DFT results

Calculations on V_In near the Al2O3/In0.5Ga0.5As(001) interface (As-terminated In0.5Ga0.5As) (5.4 Å deep in In0.5Ga0.5As at the lower interface 2, As-terminated In0.5Ga0.5As(001)/Al2O3, 4 As neighbours) with r2SCAN meta-GGA (remark: one site in one model; shallow levels aren't counted; the defect moves or rebonds away from this site) yield a stable charge state q at EF = EV (In0.5Ga0.5As) of 1 e and a most stable defect charge when the Fermi energy is at the bottom of the In0.5Ga0.5As conduction band of -1 e.